Relaxed structures from a DFT study of Ir on Al's site at the 1/2⟨110⟩ 60° dislocation in Al (Fm-3m)

They can include metastable forms and reference structures, such as a clean host or a free molecule. Learned potentials proposed many of the starting structures, and made any amorphous part.

The defect in the dipole's cell (Al629Ir), relaxed in PBEsol with the first 429 atoms held:
630
Lattice="43.3893 0 -0.7098 1.2841 27.7781 0.7352 0 0 8.5178" pbc="T T T"
Al 25.912 0.876 -0.267
Al 20.826 1.059 -0.305
Al 22.583 3.271 -0.233
Al 24.313 5.518 -0.17
Al 21.109 7.94 -0.125
Al 22.811 10.21 -0.08
Al 24.48 12.485 -0.044
Al 26.127 14.764 -0.018
Al 29.335 19.42 0.063
Al 27.115 21.808 0.186
Al 3.698 10.674 0.251
Al 32.484 21.824 0.323
Al 28.861 24.051 0.342
Al 23.665 24.211 0.286
Al 25.457 26.413 0.371
Al 30.59 26.328 0.469
Al 34.118 24.101 0.629
Al 2.873 1.386 0.794
Al 4.491 3.717 0.83
Al 37.713 21.954 0.808
Al 39.265 24.295 0.781
Al 44.328 24.488 0.819
Al 41.233 19.77 0.943
Al 42.745 22.14 0.854
Al 8.019 1.49 0.991
Al 23.372 0.953 1.127
Al 18.273 1.177 1.109
Al 13.153 1.408 1.09
Al 9.747 3.768 1.118
Al 6.125 5.994 1.135
Al 36.403 19.545 1.119
Al 25.104 3.194 1.203
Al 20.053 3.373 1.179
Al 14.944 3.61 1.175
Al 21.814 5.596 1.242
Al 16.768 5.804 1.251
Al 11.492 6.012 1.274
Al 23.559 7.853 1.292
Al 18.676 8.045 1.302
Al 13.914 8.303 1.338
Al 9.278 8.399 1.398
Al 20.391 10.314 1.353
Al 15.6 10.571 1.396
Al 22.07 12.585 1.393
Al 17.28 12.84 1.433
Al 23.725 14.857 1.426
Al 31.666 19.453 1.421
Al 10.841 10.766 1.463
Al 12.485 13.056 1.479
Al 18.94 15.113 1.468
Al 14.131 15.335 1.505
Al 9.285 15.421 1.545
Al 25.39 17.122 1.455
Al 20.624 17.385 1.509
Al 15.8 17.611 1.541
Al 27.021 19.411 1.516
Al 2.543 26.828 1.519
Al 4.59 8.361 1.597
Al 6.091 10.733 1.584
Al 7.673 13.087 1.55
Al 4.438 15.35 1.617
Al 1.169 17.57 1.647
Al 6.042 17.709 1.586
Al 10.927 17.733 1.557
Al 22.338 19.655 1.564
Al 2.744 19.945 1.594
Al 17.502 19.881 1.586
Al 12.593 20.028 1.586
Al 7.667 20.05 1.58
Al 29.827 21.796 1.633
Al 24.432 21.901 1.617
Al 19.306 22.127 1.638
Al 4.342 22.299 1.57
Al 14.298 22.302 1.631
Al 9.317 22.37 1.6
Al 5.97 24.639 1.578
Al 7.621 26.969 1.622
Al 2.851 12.971 1.67
Al 26.252 24.1 1.717
Al 21.102 24.333 1.704
Al 16.026 24.549 1.694
Al 10.992 24.67 1.651
Al 12.698 26.944 1.728
Al 28.019 26.343 1.823
Al 22.895 26.523 1.777
Al 17.784 26.762 1.766
Al 31.489 24.067 1.857
Al 35.144 21.873 2.079
Al 36.709 24.197 2.152
Al 41.802 24.394 2.223
Al 5.437 1.463 2.298
Al 43.678 19.864 2.326
Al 40.24 22.048 2.268
Al 7.12 3.751 2.441
Al 42.132 17.473 2.403
Al 38.805 19.665 2.425
Al 20.826 1.059 2.534
Al 15.714 1.298 2.523
Al 10.59 1.477 2.476
Al 25.912 0.876 2.572
Al 22.583 3.271 2.606
Al 17.508 3.488 2.596
Al 12.357 3.721 2.583
Al 24.312 5.518 2.669
Al 19.304 5.694 2.663
Al 14.176 5.92 2.684
Al 8.78 6.023 2.666
Al 21.109 7.94 2.714
Al 16.274 8.166 2.736
Al 34.022 19.457 2.706
Al 11.592 8.408 2.785
Al 22.811 10.21 2.76
Al 17.988 10.436 2.791
Al 13.221 10.698 2.846
Al 24.48 12.485 2.796
Al 19.672 12.708 2.832
Al 26.127 14.764 2.822
Al 27.771 17.053 2.838
Al 6.946 8.365 2.88
Al 8.466 10.761 2.934
Al 14.886 12.964 2.875
Al 10.078 13.096 2.929
Al 21.332 14.981 2.868
Al 16.541 15.235 2.907
Al 11.711 15.399 2.942
Al 23.012 17.25 2.905
Al 18.22 17.507 2.947
Al 29.335 19.42 2.902
Al 5.264 13.044 3.023
Al 6.861 15.402 2.995
Al 3.602 17.651 3.031
Al 8.484 17.739 2.988
Al 13.367 17.689 2.969
Al 24.698 19.518 2.963
Al 19.935 19.776 2.998
Al 5.204 20.01 3.003
Al 15.051 19.967 3.008
Al 10.131 20.057 3.002
Al 27.115 21.808 3.026
Al 1.852 22.226 2.984
Al 6.83 22.35 3.002
Al 11.806 22.353 3.037
Al 3.457 24.572 2.968
Al 8.481 24.676 3.034
Al 5.082 26.911 2.983
Al 3.698 10.674 3.091
Al 2.017 15.271 3.087
Al 21.842 22.017 3.05
Al 16.796 22.224 3.058
Al 23.665 24.211 3.125
Al 18.557 24.448 3.121
Al 13.506 24.626 3.097
Al 10.161 26.978 3.105
Al 32.484 21.824 3.162
Al 28.861 24.051 3.181
Al 25.457 26.413 3.21
Al 20.337 26.644 3.191
Al 15.237 26.868 3.173
Al 30.59 26.328 3.308
Al 34.118 24.101 3.468
Al 2.873 1.386 3.633
Al 37.713 21.954 3.647
Al 39.265 24.295 3.62
Al 4.491 3.717 3.669
Al 42.745 22.14 3.694
Al 44.328 24.488 3.658
Al 8.019 1.49 3.83
Al 41.233 19.77 3.782
Al 18.273 1.177 3.948
Al 13.153 1.408 3.929
Al 23.372 0.953 3.966
Al 25.104 3.194 4.042
Al 20.053 3.373 4.018
Al 14.944 3.61 4.014
Al 9.747 3.768 3.958
Al 6.125 5.994 3.974
Al 36.403 19.545 3.958
Al 21.814 5.596 4.082
Al 16.768 5.804 4.09
Al 11.492 6.012 4.114
Al 23.559 7.853 4.131
Al 18.676 8.045 4.142
Al 13.914 8.303 4.177
Al 9.278 8.399 4.238
Al 20.391 10.314 4.192
Al 15.6 10.571 4.235
Al 22.07 12.585 4.233
Al 10.841 10.766 4.302
Al 17.28 12.84 4.272
Al 12.485 13.056 4.318
Al 23.725 14.857 4.265
Al 18.94 15.113 4.308
Al 14.131 15.335 4.344
Al 25.39 17.122 4.294
Al 20.624 17.385 4.349
Al 31.666 19.453 4.26
Al 4.59 8.361 4.436
Al 6.091 10.733 4.423
Al 7.673 13.087 4.389
Al 9.285 15.421 4.384
Al 15.8 17.611 4.38
Al 6.042 17.709 4.425
Al 10.927 17.733 4.397
Al 27.021 19.411 4.355
Al 22.338 19.655 4.403
Al 2.744 19.945 4.433
Al 17.502 19.881 4.426
Al 12.593 20.028 4.425
Al 7.667 20.05 4.419
Al 4.342 22.299 4.409
Al 9.317 22.37 4.44
Al 5.97 24.639 4.417
Al 2.543 26.828 4.358
Al 2.851 12.971 4.509
Al 4.438 15.35 4.456
Al 1.169 17.57 4.487
Al 29.827 21.796 4.472
Al 24.432 21.901 4.456
Al 19.306 22.127 4.477
Al 14.298 22.302 4.47
Al 21.102 24.333 4.543
Al 16.026 24.549 4.533
Al 10.992 24.67 4.49
Al 7.621 26.969 4.461
Al 26.252 24.1 4.556
Al 22.895 26.523 4.617
Al 17.784 26.762 4.605
Al 12.698 26.944 4.567
Al 31.489 24.067 4.696
Al 28.019 26.343 4.662
Al 35.144 21.873 4.918
Al 36.709 24.197 4.991
Al 5.437 1.463 5.137
Al 40.24 22.048 5.107
Al 41.802 24.394 5.062
Al 42.132 17.473 5.243
Al 43.678 19.864 5.165
Al 10.59 1.477 5.316
Al 7.12 3.751 5.281
Al 38.805 19.665 5.265
Al 25.912 0.876 5.411
Al 20.826 1.059 5.374
Al 15.714 1.298 5.362
Al 22.583 3.271 5.445
Al 17.508 3.488 5.436
Al 12.357 3.721 5.422
Al 24.312 5.518 5.508
Al 19.304 5.694 5.502
Al 14.176 5.92 5.523
Al 8.78 6.023 5.506
Al 34.022 19.457 5.545
Al 21.109 7.94 5.553
Al 16.274 8.166 5.576
Al 11.592 8.408 5.624
Al 22.811 10.21 5.599
Al 17.988 10.436 5.63
Al 24.48 12.485 5.635
Al 6.946 8.365 5.72
Al 13.221 10.698 5.685
Al 19.672 12.708 5.671
Al 14.886 12.964 5.714
Al 26.127 14.764 5.661
Al 21.332 14.981 5.707
Al 16.541 15.235 5.746
Al 27.771 17.053 5.677
Al 23.012 17.25 5.744
Al 29.335 19.42 5.742
Al 8.466 10.761 5.773
Al 10.078 13.096 5.768
Al 6.861 15.402 5.835
Al 11.711 15.399 5.781
Al 18.22 17.507 5.787
Al 8.484 17.739 5.827
Al 13.367 17.689 5.809
Al 24.698 19.518 5.802
Al 19.935 19.776 5.837
Al 5.204 20.01 5.842
Al 15.051 19.967 5.847
Al 10.131 20.057 5.841
Al 1.852 22.226 5.823
Al 6.83 22.35 5.841
Al 3.457 24.572 5.807
Al 5.082 26.911 5.823
Al 3.698 10.674 5.93
Al 5.264 13.044 5.863
Al 2.017 15.271 5.926
Al 3.602 17.651 5.871
Al 27.115 21.808 5.865
Al 21.842 22.017 5.889
Al 16.796 22.224 5.897
Al 11.806 22.353 5.877
Al 13.506 24.626 5.936
Al 8.481 24.676 5.873
Al 10.161 26.978 5.945
Al 32.484 21.824 6.002
Al 28.861 24.051 6.02
Al 23.665 24.211 5.965
Al 18.557 24.448 5.96
Al 25.457 26.413 6.049
Al 20.337 26.644 6.031
Al 15.237 26.868 6.012
Al 30.59 26.328 6.147
Al 34.118 24.101 6.307
Al 2.873 1.386 6.472
Al 4.491 3.717 6.508
Al 37.713 21.954 6.486
Al 42.745 22.14 6.533
Al 39.265 24.295 6.459
Al 44.328 24.488 6.497
Al 41.233 19.77 6.622
Al 8.019 1.49 6.669
Al 23.372 0.953 6.806
Al 18.273 1.177 6.787
Al 13.153 1.408 6.769
Al 9.747 3.768 6.797
Al 6.125 5.994 6.814
Al 36.403 19.545 6.797
Al 25.104 3.194 6.882
Al 20.053 3.373 6.858
Al 14.944 3.61 6.853
Al 21.814 5.596 6.921
Al 16.768 5.804 6.929
Al 11.493 6.012 6.953
Al 23.559 7.853 6.971
Al 18.676 8.045 6.981
Al 13.914 8.303 7.016
Al 20.391 10.314 7.032
Al 9.278 8.399 7.077
Al 15.6 10.571 7.074
Al 10.841 10.766 7.142
Al 22.07 12.585 7.072
Al 17.28 12.84 7.112
Al 23.725 14.857 7.105
Al 18.94 15.113 7.147
Al 25.39 17.122 7.134
Al 31.666 19.453 7.1
Al 7.673 13.087 7.228
Al 12.485 13.056 7.157
Al 14.131 15.335 7.183
Al 9.285 15.421 7.223
Al 20.624 17.385 7.188
Al 15.8 17.611 7.219
Al 10.927 17.733 7.236
Al 27.021 19.411 7.194
Al 22.338 19.655 7.243
Al 4.342 22.299 7.248
Al 2.543 26.828 7.197
Al 4.59 8.361 7.275
Al 6.091 10.733 7.262
Al 2.851 12.971 7.348
Al 4.438 15.35 7.295
Al 1.169 17.57 7.326
Al 6.042 17.709 7.265
Al 2.744 19.945 7.273
Al 17.502 19.881 7.265
Al 12.593 20.028 7.264
Al 7.667 20.05 7.258
Al 29.827 21.796 7.312
Al 24.432 21.901 7.295
Al 19.306 22.127 7.316
Al 14.298 22.302 7.31
Al 9.317 22.37 7.279
Al 5.97 24.639 7.256
Al 10.992 24.67 7.33
Al 7.621 26.969 7.301
Al 26.252 24.1 7.396
Al 21.102 24.333 7.382
Al 16.026 24.549 7.372
Al 17.784 26.762 7.445
Al 12.698 26.944 7.406
Al 31.489 24.067 7.536
Al 28.019 26.343 7.502
Al 22.895 26.523 7.456
Al 35.144 21.873 7.758
Al 36.709 24.197 7.831
Al 40.24 22.048 7.947
Al 41.802 24.394 7.901
Al 5.437 1.463 7.977
Al 43.678 19.864 8.005
Al 7.12 3.751 8.12
Al 42.132 17.473 8.082
Al 38.805 19.665 8.104
Al 15.714 1.298 8.202
Al 10.59 1.477 8.155
Al 17.508 3.488 8.275
Al 12.357 3.721 8.262
Al 19.304 5.694 8.341
Al 8.78 6.023 8.345
Al 14.176 5.92 8.362
Al 16.274 8.166 8.415
Al 34.022 19.457 8.385
Al 11.592 8.408 8.464
Al 17.988 10.436 8.47
Al 13.221 10.698 8.524
Al 19.672 12.708 8.511
Al 21.332 14.981 8.546
Al 27.771 17.053 8.516
Al 6.946 8.365 8.559
Al 8.466 10.761 8.613
Al 14.886 12.964 8.553
Al 10.078 13.096 8.607
Al 16.541 15.235 8.586
Al 11.711 15.399 8.621
Al 23.012 17.25 8.583
Al 18.22 17.507 8.626
Al 13.367 17.689 8.648
Al 24.698 19.518 8.641
Al 3.457 24.572 8.647
Al 5.264 13.044 8.702
Al 6.861 15.402 8.674
Al 3.602 17.651 8.71
Al 8.484 17.739 8.667
Al 19.935 19.776 8.677
Al 5.204 20.01 8.681
Al 15.051 19.967 8.687
Al 10.131 20.057 8.68
Al 21.842 22.017 8.728
Al 1.852 22.226 8.663
Al 16.796 22.224 8.737
Al 6.83 22.35 8.681
Al 11.806 22.353 8.716
Al 8.481 24.676 8.713
Al 5.082 26.911 8.662
Al 2.017 15.271 8.766
Al 18.557 24.448 8.8
Al 13.506 24.626 8.776
Al 10.161 26.978 8.784
Al 20.337 26.644 8.87
Al 15.237 26.868 8.852
Al 42.276 10.451 -0.296
Al 39.006 12.641 -0.26
Al 30.993 0.854 -0.164
Al 27.62 3.149 -0.19
Al 35.869 7.873 -0.204
Al 40.752 8.044 -0.197
Al 37.449 10.257 -0.167
Al 34.177 12.452 -0.161
Al 36.066 0.993 -0.064
Al 32.643 3.183 -0.122
Al 37.666 3.342 -0.072
Al 29.298 5.45 -0.144
Al 34.261 5.512 -0.099
Al 39.215 5.698 -0.115
Al 26.025 7.791 -0.125
Al 30.958 7.773 -0.124
Al 27.69 10.084 -0.095
Al 32.601 10.087 -0.138
Al 29.33 12.395 -0.084
Al 30.944 14.727 -0.086
Al 41.149 1.192 -0.002
Al 42.728 3.524 -0.034
Al 2.204 8.272 0.344
Al 0.891 5.864 0.651
Al 35.737 26.432 0.668
Al 40.841 26.636 0.752
Al 42.99 15.171 1.012
Al 39.718 17.364 1.042
Al 41.417 12.751 1.096
Al 38.167 14.942 1.144
Al 28.45 0.842 1.194
Al 43.183 8.15 1.164
Al 39.869 10.337 1.192
Al 36.587 12.544 1.218
Al 34.915 17.135 1.21
Al 33.531 0.911 1.315
Al 30.135 3.149 1.265
Al 35.157 3.245 1.326
Al 26.813 5.469 1.262
Al 31.78 5.475 1.295
Al 36.732 5.623 1.312
Al 41.746 5.767 1.32
Al 28.495 7.764 1.297
Al 33.446 7.803 1.296
Al 38.282 7.96 1.262
Al 25.248 10.131 1.331
Al 30.142 10.082 1.311
Al 35.029 10.134 1.267
Al 31.754 12.403 1.305
Al 33.353 14.759 1.277
Al 38.602 1.099 1.39
Al 40.189 3.437 1.366
Al 26.902 12.421 1.359
Al 28.535 14.722 1.372
Al 30.147 17.054 1.367
Al 1.292 10.567 1.762
Al 33.174 26.356 2.001
Al 1.9 3.619 2.146
Al 38.293 26.536 2.14
Al 0.314 1.289 2.159
Al 3.458 5.946 2.211
Al 43.389 26.734 2.197
Al 43.829 12.869 2.448
Al 40.578 15.059 2.495
Al 37.314 17.246 2.537
Al 27.62 3.149 2.648
Al 40.756 8.043 2.648
Al 37.446 10.255 2.641
Al 42.281 10.45 2.55
Al 39.006 12.642 2.583
Al 35.76 14.841 2.635
Al 30.991 0.854 2.678
Al 32.641 3.181 2.721
Al 29.299 5.45 2.701
Al 34.257 5.508 2.708
Al 39.217 5.699 2.746
Al 26.024 7.791 2.713
Al 30.958 7.772 2.722
Al 27.69 10.083 2.74
Al 32.6 10.088 2.725
Al 34.176 12.453 2.687
Al 30.944 14.727 2.749
Al 32.525 17.079 2.716
Al 36.066 0.996 2.783
Al 41.147 1.191 2.833
Al 37.665 3.343 2.772
Al 42.728 3.525 2.807
Al 35.866 7.868 2.768
Al 29.33 12.396 2.756
Al 2.204 8.272 3.183
Al 0.889 5.866 3.486
Al 35.738 26.432 3.506
Al 40.84 26.635 3.592
Al 41.419 12.747 3.935
Al 42.988 15.168 3.854
Al 39.717 17.36 3.884
Al 28.455 0.846 4.035
Al 43.188 8.153 4.006
Al 39.836 10.323 4.035
Al 38.165 14.943 3.982
Al 30.135 3.154 4.105
Al 26.807 5.465 4.103
Al 31.82 5.489 4.142
Al 28.489 7.761 4.14
Al 38.268 7.947 4.133
Al 30.13 10.08 4.15
Al 35.026 10.109 4.141
Al 31.751 12.415 4.143
Al 36.588 12.506 4.063
Al 33.353 14.767 4.118
Al 34.916 17.141 4.052
Al 33.54 0.914 4.156
Al 38.598 1.094 4.232
Al 35.159 3.287 4.172
Al 40.195 3.423 4.202
Al 36.741 5.645 4.184
Al 41.756 5.771 4.158
Al 33.473 7.815 4.17
Al 25.246 10.131 4.171
Al 26.903 12.417 4.198
Al 28.537 14.722 4.211
Al 30.147 17.056 4.205
Al 1.297 10.57 4.604
Al 33.178 26.361 4.84
Al 0.309 1.289 4.998
Al 1.895 3.622 4.984
Al 38.291 26.532 4.98
Al 43.389 26.734 5.036
Al 3.461 5.944 5.051
Al 43.83 12.866 5.288
Al 40.574 15.051 5.335
Al 42.263 10.444 5.386
Al 39.003 12.637 5.418
Al 37.312 17.246 5.378
Al 30.998 0.86 5.516
Al 27.619 3.152 5.487
Al 29.315 5.456 5.539
Ir 35.886 7.858 5.533
Al 40.732 8.042 5.485
Al 37.403 10.183 5.496
Al 34.181 12.431 5.522
Al 35.761 14.825 5.471
Al 36.066 1.014 5.618
Al 32.65 3.192 5.559
Al 37.659 3.365 5.607
Al 42.73 3.523 5.645
Al 34.321 5.583 5.564
Al 39.283 5.66 5.576
Al 26.02 7.793 5.553
Al 30.983 7.776 5.559
Al 27.691 10.083 5.583
Al 32.546 10.127 5.554
Al 29.327 12.397 5.594
Al 30.945 14.727 5.589
Al 32.522 17.085 5.556
Al 41.145 1.192 5.675
Al 2.208 8.271 6.023
Al 0.887 5.868 6.326
Al 35.741 26.434 6.344
Al 40.843 26.632 6.431
Al 42.987 15.167 6.692
Al 39.715 17.359 6.721
Al 43.186 8.154 6.84
Al 41.417 12.746 6.775
Al 38.163 14.941 6.822
Al 28.455 0.846 6.872
Al 30.135 3.154 6.943
Al 26.808 5.465 6.939
Al 33.471 7.815 6.938
Al 38.261 7.948 6.906
Al 35.03 10.105 6.908
Al 39.833 10.325 6.864
Al 36.589 12.504 6.889
Al 34.917 17.141 6.888
Al 33.539 0.914 6.993
Al 35.159 3.284 7
Al 40.192 3.427 7.047
Al 31.821 5.49 6.968
Al 36.739 5.644 6.956
Al 41.755 5.77 7
Al 28.49 7.761 6.974
Al 25.246 10.131 7.01
Al 30.13 10.079 6.991
Al 26.903 12.418 7.037
Al 31.751 12.415 6.984
Al 33.354 14.768 6.954
Al 30.146 17.056 7.046
Al 38.601 1.093 7.066
Al 28.538 14.722 7.05
Al 1.295 10.571 7.439
Al 33.176 26.361 7.678
Al 0.31 1.289 7.837
Al 1.895 3.623 7.823
Al 38.292 26.531 7.816
Al 3.463 5.944 7.891
Al 43.388 26.732 7.876
Al 43.829 12.868 8.128
Al 40.577 15.056 8.172
Al 37.314 17.246 8.217
Al 35.762 14.841 8.305
Al 32.525 17.08 8.395

The defect in the perfect supercell (Al242Ir), relaxed in PBEsol with the first 39 atoms held:
243
Lattice="22.1298 0 1.4196 12.2943 20.8642 1.4196 0 0 8.5178" pbc="T T T"
Al 7.377 6.955 1.42
Al 9.016 9.273 1.42
Al 8.196 4.637 2.839
Al 9.836 6.955 2.839
Al 6.557 9.273 2.839
Al 11.475 9.273 2.839
Al 26.228 9.273 2.839
Al 18.032 11.591 2.839
Al 22.949 11.591 2.839
Al 19.671 13.91 2.839
Al 21.31 16.228 2.839
Al 7.377 6.955 4.259
Al 9.016 9.273 4.259
Al 20.491 11.591 4.259
Al 22.13 13.91 4.259
Al 8.196 4.637 5.679
Al 9.836 6.955 5.679
Al 6.557 9.273 5.679
Al 11.475 9.273 5.679
Al 26.228 9.273 5.679
Al 18.032 11.591 5.679
Al 22.949 11.591 5.679
Al 19.671 13.91 5.679
Al 21.31 16.228 5.679
Al 7.377 6.955 7.098
Al 9.016 9.273 7.098
Al 20.491 11.591 7.098
Al 22.13 13.91 7.098
Al 8.196 4.637 8.518
Al 9.836 6.955 8.518
Al 6.557 9.273 8.518
Al 11.475 9.273 8.518
Al 26.228 9.273 8.518
Al 18.032 11.591 8.518
Al 22.949 11.591 8.518
Al 19.671 13.91 8.518
Al 21.31 16.228 8.518
Al 20.491 11.591 9.937
Al 22.13 13.91 9.937
Al 2.442 0.004 1.416
Al 7.371 0.002 1.421
Al 4.092 2.322 1.416
Al 9.014 2.318 1.42
Al 13.936 2.313 1.42
Al 18.877 2.256 1.39
Al 5.734 4.638 1.421
Al 10.657 4.63 1.418
Al 15.576 4.633 1.421
Al 17.219 6.948 1.417
Al 12.299 6.952 1.418
Al 13.933 9.273 1.421
Al 10.648 11.595 1.419
Al 15.573 11.593 1.421
Al 12.286 13.919 1.418
Al 13.93 16.232 1.422
Al 4.903 0.005 2.839
Al 9.84 -0.001 2.84
Al 19.672 0.001 2.776
Al 1.639 2.322 2.84
Al 6.551 2.32 2.839
Al 11.48 2.312 2.841
Al 16.431 2.292 2.828
Al 3.273 4.635 2.841
Al 13.119 4.632 2.839
Al 18.036 4.617 2.838
Al 22.951 4.635 2.838
Al 14.757 6.949 2.842
Al 19.677 6.947 2.836
Al 4.916 6.956 2.839
Al 24.587 6.953 2.839
Al 16.396 9.269 2.841
Al 21.316 9.269 2.84
Al 8.191 11.595 2.842
Al 13.111 11.596 2.841
Al 27.866 11.595 2.837
Al 9.832 13.918 2.836
Al 14.748 13.916 2.842
Al 24.596 13.912 2.838
Al 29.509 13.917 2.838
Al 11.469 16.247 2.838
Al 16.386 16.234 2.838
Al 26.234 16.236 2.839
Al 31.146 16.269 2.835
Al 22.951 18.544 2.838
Al 13.077 18.572 2.83
Al 18.025 18.552 2.84
Al 27.905 18.561 2.834
Al 32.759 18.61 2.808
Al 24.598 20.858 2.835
Al 29.573 20.86 2.804
Al 21.322 2.331 2.857
Al 2.44 0.005 4.263
Al 7.372 0.001 4.259
Al 22.084 0.014 4.26
Al 4.09 2.322 4.264
Al 9.016 2.318 4.26
Al 13.952 2.318 4.259
Al 18.878 2.281 4.26
Al 5.734 4.639 4.258
Al 10.656 4.635 4.261
Al 15.579 4.62 4.258
Al 20.49 4.635 4.259
Al 17.221 6.94 4.259
Al 22.13 6.949 4.26
Al 12.294 6.952 4.26
Al 13.936 9.27 4.259
Al 18.853 9.267 4.258
Al 23.776 9.273 4.257
Al 10.653 11.597 4.26
Al 15.571 11.594 4.259
Al 25.408 11.59 4.258
Al 12.286 13.925 4.259
Al 17.213 13.912 4.258
Al 27.048 13.912 4.257
Al 13.928 16.244 4.26
Al 18.85 16.229 4.257
Al 23.772 16.226 4.261
Al 28.686 16.23 4.255
Al 15.554 18.546 4.259
Al 20.491 18.546 4.259
Al 25.417 18.543 4.254
Al 30.314 18.533 4.274
Al 27.066 20.859 4.255
Al 4.908 0.007 5.683
Al 9.841 -0.002 5.678
Al 19.67 -0.001 5.742
Al 1.601 2.303 5.684
Al 6.555 2.321 5.68
Al 11.481 2.313 5.678
Al 16.43 2.292 5.687
Al 21.323 2.331 5.663
Al 3.273 4.628 5.68
Al 13.12 4.63 5.68
Al 18.038 4.618 5.68
Al 22.95 4.634 5.683
Al 14.759 6.948 5.676
Al 19.674 6.946 5.682
Al 4.911 6.953 5.68
Al 24.588 6.952 5.681
Al 16.396 9.268 5.677
Al 21.315 9.269 5.676
Al 8.19 11.595 5.678
Al 13.11 11.595 5.677
Al 27.86 11.592 5.68
Al 9.83 13.917 5.682
Al 14.75 13.915 5.676
Al 24.59 13.908 5.678
Al 29.506 13.915 5.678
Al 11.47 16.247 5.681
Al 16.388 16.232 5.679
Al 26.234 16.23 5.678
Al 31.146 16.23 5.679
Al 22.955 18.545 5.679
Al 27.867 18.542 5.678
Al 13.076 18.572 5.689
Al 18.026 18.553 5.677
Al 32.758 18.583 5.678
Al 24.603 20.859 5.679
Al 29.552 20.85 5.677
Al 2.42 0.001 7.099
Al 7.376 0.001 7.098
Al 22.063 0.004 7.134
Al 4.076 2.312 7.099
Al 9.017 2.318 7.098
Al 13.937 2.313 7.097
Al 18.877 2.254 7.13
Al 5.736 4.634 7.099
Al 10.656 4.629 7.099
Al 15.577 4.632 7.096
Al 20.491 4.595 7.103
Al 17.22 6.945 7.1
Al 22.127 6.948 7.099
Al 12.298 6.951 7.099
Al 13.934 9.271 7.097
Al 18.859 9.27 7.099
Al 23.77 9.27 7.1
Al 10.648 11.593 7.101
Al 15.574 11.591 7.098
Al 25.408 11.593 7.099
Al 12.287 13.916 7.101
Al 17.208 13.912 7.1
Al 27.049 13.912 7.099
Al 13.931 16.231 7.097
Al 18.849 16.235 7.1
Al 23.772 16.227 7.097
Al 28.686 16.23 7.1
Al 20.492 18.547 7.098
Al 25.415 18.543 7.102
Al 30.315 18.534 7.081
Al 15.571 18.551 7.098
Al 27.065 20.861 7.102
Al 4.908 0.005 8.516
Al 9.836 0 8.518
Al 14.793 -0.001 8.517
Ir 19.671 0 8.519
Al 1.603 2.301 8.515
Al 6.556 2.321 8.517
Al 11.481 2.312 8.518
Al 16.368 2.329 8.519
Al 21.272 2.257 8.52
Al 3.273 4.628 8.519
Al 13.117 4.633 8.516
Al 18.041 4.597 8.518
Al 22.945 4.624 8.519
Al 14.761 6.948 8.518
Al 19.677 6.93 8.517
Al 24.584 6.947 8.52
Al 4.911 6.953 8.519
Al 16.394 9.27 8.517
Al 21.312 9.269 8.519
Al 8.195 11.595 8.517
Al 13.112 11.594 8.518
Al 27.868 11.597 8.518
Al 9.83 13.934 8.519
Al 14.746 13.916 8.518
Al 24.595 13.912 8.517
Al 29.509 13.918 8.518
Al 16.39 16.231 8.52
Al 26.234 16.237 8.517
Al 11.465 16.267 8.518
Al 31.147 16.269 8.521
Al 13.139 18.535 8.517
Al 22.95 18.543 8.519
Al 18.025 18.553 8.518
Al 27.903 18.564 8.521
Al 32.76 18.608 8.548
Al 24.598 20.859 8.52
Al 29.569 20.86 8.552
Al 22.067 0.004 9.904
Al 20.49 4.595 9.935
Al 22.128 6.946 9.938
Al 18.858 9.271 9.935
Al 23.769 9.268 9.937
Al 25.409 11.593 9.936
Al 17.209 13.913 9.936
Al 27.053 13.917 9.936
Al 18.85 16.235 9.937
Al 23.77 16.231 9.937
Al 28.692 16.24 9.937
Al 20.489 18.547 9.937
Al 15.57 18.552 9.938
Al 25.43 18.552 9.937
Al 30.365 18.608 9.935
